Calculated properties

## RbSrCo2Br8 (P-1, No. 2)
r²SCAN+U+rVV10 results
ΔE_f: -1.19 eV/atom

## KBi(SO4)2 (R32, No. 155)
r2SCAN results
conduction-band density-of-states effective mass: 13 m0
N_c at room temperature: 1.2e+21 per cm³
CB1–CB2 separation: 0.00 eV
m_h: 6.0 m0
DOS effective mass m*_DOS (holes): 14 m0
N_v at room temperature: 1.3e+21 per cm³

## Ti5Pt6Cu (Immm, No. 71)
r2SCAN results
resistivity–mean free path product along the worst axis: 29.4 ×10⁻¹⁶ Ω m²

## TiTcFeSb (F-43m)
r2SCAN results
E above hull: 109 meV per atom
cohesive energy per atom: 4.78 eV/atom
D_calc: 9.22 g/cm^3
formation energy per atom including spin-orbit coupling: -0.232 eV/atom

## RaHg2F8 (I422, No. 97)
r²SCAN shifted to the HSE06 gap results
n_o(589 nm): 1.71
n (E ∥ c, λ = 589 nm): 1.88

## La2O2(CO3) (lanthanum dioxide carbonate) (C2/c, No. 15)
r2SCAN results
5d orbital population per La atom (occupied states): 1.1
occupied La 5d band center relative to the valence band maximum: -1.97 eV
4f orbital population per La atom (occupied states): 0.2
occupied La 4f band center relative to the valence band maximum: -1.10 eV
2p orbital population per C atom (occupied states): 1.4
occupied C 2p band center relative to the valence band maximum: -6.19 eV

## Sr8Rh3TaO16 (I-4)
r2SCAN results
4d orbital population per Rh atom (occupied states): 7.0
normalized first moment of the occupied Rh 4d projected density of states about E_F: -3.15 eV
5d orbital population per Ta atom (occupied states): 2.5
normalized first moment of the occupied Ta 5d projected density of states about E_F: -5.13 eV
2p orbital population per O atom (occupied states): 5.1
normalized first moment of the occupied O 2p projected density of states about E_F: -3.17 eV

## TiV4Cr (P4/mmm, No. 123)
r2SCAN results
ΔE_f: 0.03 eV/atom